Simulation summary

copper cadmium indium oxide (CuCd6InO8) (P-42m), point defect V_Cd⁰ (site 3 of 3), 32-site supercell; PBEsol (remark: doubtful: it relaxed to a cell whose proportions differ from the given one's by over 8%); density of states N(E) averaged over approximately EF ± 0.4 eV: 0.262 states/eV per atom; spin polarization ratio near the Fermi energy: -45.53 %; total spin moment ms of the cell: 2.186 μ_B; maximum atom-resolved spin moment: 0.562 μ_B
tantalum niobium molybdenum phosphide (TaNbMoP3) (Amm2), point defect V_P⁰ (next to 2 Nb and 4 Ta), 30-site supercell; HSEsol; density of states N(E) averaged over approximately EF ± 0.4 eV: 0.306 states/eV per atom
intermetallic Mg8Hf3ZrPb4 (I4/mmm); HSE06; density of states N(E) averaged over approximately EF ± 0.4 eV: 0.389 states/eV per atom; excess enthalpy over a mechanical mixture of P4/mmm Mg2HfPb and P4/mmm Mg2ZrPb: -0.916 meV atom⁻¹
intermetallic TiCuAl (I4mm), point defect Au_Cu, site fraction 1/9; HSE06; density of states N(E) averaged over approximately EF ± 0.4 eV: 0.456 states/eV per atom
intermetallic TiNbCo16 (C2/m); r2SCAN (remark: doubtful); density of states N(E) averaged over approximately EF ± 0.4 eV: 0.857 states/eV per atom; spin polarization ratio near the Fermi energy: -61.70 %; maximum atom-resolved spin moment: 1.717 μ_B; excess enthalpy over a mechanical mixture of I4/mmm TiCo8 and I4/mmm NbCo8: -0.606 meV atom⁻¹
A15 Mo3Pt (Pm-3n), Bi substituting for Pt, 1 in 8; mBEEF; density of states N(E) averaged over approximately EF ± 0.4 eV: 0.936 states/eV per atom
C2GeSiTa4 (P-6m2), point defect Ge_Si⁰, 32-site supercell; r2SCAN; density of states N(E) averaged over approximately EF ± 0.4 eV: 0.316 states/eV per atom
intermetallic Ca4Ir (I4_1/amd), point defect Ni_Ir, site fraction 1/6; PBEsol; density of states N(E) averaged over approximately EF ± 0.4 eV: 0.624 states/eV per atom